{"compound": "extra oxygen atom in an interstitial position near the boundary between HfO2 (amorphous) and MoS2 (monolayer)", "system": "a-HfO2 side, 3.7 Å from interface 2, nearest neighbors 1 Hf and 1 O (q = +1), 3 Hf (q = -2)", "method": "r2SCAN+rVV10", "remark": "one site in one model; one charge is only metastable; the glass itself may hold the carrier; the defect moves or rebonds away from this site; its depth differs with its charge; the same calculation in HSE06 missed its lab check", "thermodynamic charge transition level ε(+1/0) relative to the valence band maximum of monolayer MoS2 [eV]": -0.61}
{"compound": "extra hydrogen atom in an interstitial position near the boundary between Al2O3 (amorphous) and MoS2 (monolayer)", "system": "depth 0.3 Å in 1L-MoS2 (from interface 2), 1 O neighbours at q = +1, 1 S neighbours at q = -1", "method": "r2SCAN+rVV10", "remark": "one site in one model; one charge is only metastable; includes a wider rearrangement of the stack; its depth differs with its charge; the same calculation in HSE06 missed its lab check", "thermodynamic charge transition level ε(+1/0) relative to the valence band maximum of monolayer MoS2 [eV]": 4.70, "thermodynamic charge transition level ε(+1/-1) relative to the valence band maximum of monolayer MoS2 [eV]": 3.16}
{"compound": "Mo_Si defect near the amorphous SiO2/1L MoS2 interface", "system": "4-coordinated site (all O) in amorphous SiO2, 4.2 Å away from interface 2", "method": "HSE06+D3(BJ)", "remark": "one site in one model; this method missed its lab check", "thermodynamic charge transition level ε(+1/0) relative to the valence band maximum of monolayer MoS2 [eV]": 0.54, "(+1/0) defect level below EC of 1L MoS2 [eV]": 1.58, "E(+1/0) − EV, with EV of amorphous SiO2 [eV]": 3.29, "energy from the +1/0 transition level up to the amorphous SiO2 CBM [eV]": 4.18}